{"compound": "IrSi", "space_group": "Pnma", "system": "free-standing 0.83 nm thick (101) film, 12 atomic layers, both faces Ir-terminated and cut 0.21 Å above the next Si layer", "method": "r2SCAN", "remark": "magnetic here, unlike the bulk, perhaps spuriously; functionals differ widely on its moments", "largest atomic magnetic moment [μB]": 0.15, "lowest atomic magnetic moment (negative if opposed to the largest) [μB]": -0.03, "net sum of the atomic magnetic moments (per 16-atom cell) [μB]": 0.18}
{"compound": "Co", "space_group": "P63/mmc", "system": "free-standing 0.79 nm thick (0001) film, 4 atomic layers, with 9.6 O atoms/nm² adsorbed in an ordered layer on the top face", "method": "r2SCAN on rescaled PBEsol geometries", "largest atomic magnetic moment [μB]": 1.95, "lowest atomic magnetic moment (negative if opposed to the largest) [μB]": 0.09, "net sum of the atomic magnetic moments (per 9-atom cell) [μB]": 14.55}